[r2SCAN] Al4As3Sb in I-42m, Sn_Sb defect, site fraction 1/4 (remark: doubtful): net spin moment of the cell = 0.332 μB, largest spin moment on one atom = 0.093 μB
[HSE06] HfN, (11-20)-oriented slab, thickness ≈ 8 Å, Ti substituted for the outermost Hf: theoretical band gap = 0.00 eV
[LDA] Al3Ni2La in P6/mmm: density of states within about 0.4 eV of the Fermi level = 0.641 states/eV per atom
[PBEsol] Co21NiPt2 in Immm: density of states within about 0.4 eV of the Fermi level = 1.137 states/eV per atom, spin polarisation near the Fermi level = -61.16 %, largest spin moment on one atom = 1.744 μB, energy of mixing from Co7Pt and Co7Ni in the Fm-3m structure = 0.125 meV/atom
[r2SCAN] BaSiF6 (110) surface in Fm-3m, 15.1 Å slab: theoretical smallest direct gap = 6.001 eV
[r2SCAN] Ta2TiGe6 (001) surface in C222, 13.5 Å slab: work function = 4.33 eV
[PBEsol] PdPt2Te6 in P-31m: lowest optical phonon at the zone centre (negative if imaginary) = 79.81 cm⁻¹
[HSE06] Zn3S2Se in P-4m2, Br substituting for S (site 2 of 2), 1 in 16: theoretical widest gap near the Fermi level = 2.542 eV, theoretical gap between filled and empty levels = 0.000 eV
[r2SCAN] Cu8Fe (001) surface in I4/mmm, 7.1 Å slab (remark: not the ground state): magnetic moment = 0.36 μB per atom
[SevenNet-0 (machine-learned potential)] La5NO2Se4 in C2/m: shear modulus (Hill average) = 30.43 GPa, Young's modulus (Hill average) = 78.81 GPa, highest zone-centre vibration of the computed cell = 458.9 cm⁻¹, Poisson's ratio (Hill average) = 0.295, longitudinal speed of sound in a polycrystal = 4.144 km/s, transverse speed of sound in a polycrystal = 2.234 km/s
[HSE06] PtCo2Rh (100) surface in I-4m2, 3.7 Å slab: work function = 4.47 eV
[HSE06] La5NS4 (110) surface in I4/mmm, 11.5 Å slab: density of states within about 0.2 eV of the Fermi level = 0.366 states/eV per atom
[PBEsol] La8Ge5Te in I-4, V_La^0 defect (9-fold site), pure-element reservoirs, 28-atom supercell: formation energy = 2.33 eV
[r2SCAN] TiEuO3Cl (100) surface in C2/m, 9.3 Å slab: ionization energy = 6.03 eV
[r2SCAN] Pd3Ge in I4/mcm, Ag_Pd defect (13-fold site), site fraction 1/24: substitution energy = 0.72 eV
[PBEsol] Ga2MoTi3 (100) surface in Cmmm, 4.3 Å slab: work function = 3.92 eV
[HSE06] AlMn3Nb2 in P63/mmc: density of states within about 0.4 eV of the Fermi level = 0.574 states/eV per atom, spin polarisation near the Fermi level = 6.78 %, largest spin moment on one atom = 3.916 μB
[PBEsol] FeF2 in C2/m, (100) surface, 7.7 Å film (remark: not the ground state): work function = 5.62 eV
[r2SCAN+rVV10] AgCoHf4 in P4/mmm, Au_Ag defect, site fraction 1/4: density of states within about 0.4 eV of the Fermi level = 0.621 states/eV per atom, spin polarisation near the Fermi level = -2.49 %, net spin moment of the cell = 3.961 μB, largest spin moment on one atom = 1.373 μB
[BEEF-vdW] Ir3Ti4 in P63/m, C_i^0 defect, 28-atom cell, Ti-rich growth conditions (remark: doubtful: it includes the strain energy of another functional's geometry): formation energy = -1.08 eV
[r2SCAN] Nb3C2 in P4/mbm: lattice constant a = 6.180 Å, lattice constant c = 3.176 Å, density = 8.291 g/cm³, mean distance to the nearest neighbour = 2.317 Å, mean distance from Nb to its 4 nearest neighbours = 2.379 Å
[r2SCAN] NiTa8 (110) surface in I4/mmm, 20.2 Å slab: density of states within about 0.2 eV of the Fermi level = 0.974 states/eV per atom
[SevenNet-l3i5 (machine-learned potential)] Ru2Y2Tb3O12 in C2/m: formation energy = -2.70 eV per atom
[mBEEF] Ag2TeI4 in I4/m, S substituting for Te, 1 in 4: theoretical widest gap near the Fermi level = 1.699 eV, theoretical gap between filled and empty levels = 1.699 eV